crystal & space group & theory & result \\
\hline
ordered Hf$_{0.5}$Ti$_{0.5}$ & #63 & r²SCAN & electric field gradient (EFG) V$_{zz}$ at hafnium nuclei 9.89 ×10²¹ V/m²; η$_{Q}$(Hf) 0.51; magnitude of e²qQ/h at the Hf site 806 MHz; highest zero-field quadrupole resonance frequency of the Hf nuclei 168 MHz; electric field gradient (EFG) V$_{zz}$ at titanium nuclei -0.67 ×10²¹ V/m²; η$_{Q}$(Ti) 0.26 \\
Pt2Cu3 & R-3m & r²SCAN & Pt 5d partial density of states at the Fermi level per eV per Pt atom 0.49; Cu 3d partial density of states at the Fermi level per eV per Cu atom 0.11 \\
ScNbSi & #129 & r²SCAN & volume dependence of the magnetic moment, ∂ln m/∂ln V 0.96; B 122 GPa \\
Ag$_{3}$ZnGa$_{6}$ & #164 & r²SCAN & formation energy 0.06 eV per atom \\
CaNi$_{2}$As$_{2}$ & #139 & r²SCAN & average Bader volume of Ca 13.2 Å^3; average Bader volume of Ni 13.4 Å^3; average Bader volume of As 20.9 Å^3 \\
Bi$_{3}$TiNbO$_{9}$ & #4 & r²SCAN & m$_{e}$*[010] 0.72 m0; electron effective mass along the a axis 1.2 m0 \\
WMo$_{2}$Fe & #65 & r²SCAN & maximum spin moment within an atomic sphere 2.77 Bohr magnetons \\
Cs$_{2}$ZnH$_{4}$ & #62 & r²SCAN & first-neighbor distance r(Zn–H) 1.65 Å; first-neighbor distance r(Cs–H) 3.09 Å \\
Tl$_{2}$AgBr$_{3}$Cl & #38 & r²SCAN+rVV10 & average Bader volume of Tl 30.3 Å^3; average Bader volume of Ag 22.7 Å^3; average Bader volume of Br 35.1 Å^3; average Bader volume of Cl 29.7 Å^3 \\
Sc$_{6}$InGa$_{2}$ & #71 & r²SCAN & interband ε$_{2}$ at 0.5 eV 35; interband ε$_{2}$ at 0.75 eV 39; interband ε$_{2}$ at 1 eV 41; interband ε$_{2}$ at 1.25 eV 38; interband ε$_{2}$ at 1.5 eV 26; interband ε$_{2}$ at 2 eV 15 \\
Hf$_{6}$MnSb$_{2}$ & #189 & r²SCAN & hafnium 5d occupation number per atom 3.1; centre of gravity of the occupied Hf 5d states with respect to the Fermi energy -1.99 eV; manganese 3d occupation number per atom 5.7; centre of gravity of the occupied Mn 3d states with respect to the Fermi energy -2.46 eV; antimony 5s occupation number per atom 1.4; centre of gravity of the occupied Sb 5s states with respect to the Fermi energy -10.64 eV \\
Ca$_{3}$Pd$_{4}$Sb$_{4}$ & #71 & r²SCAN & interband ε$_{2}$ at 0.5 eV 25; interband ε$_{2}$ at 0.75 eV 19; interband ε$_{2}$ at 1 eV 16; interband ε$_{2}$ at 1.25 eV 12; interband ε$_{2}$ at 1.5 eV 11; interband ε$_{2}$ at 2 eV 12 \\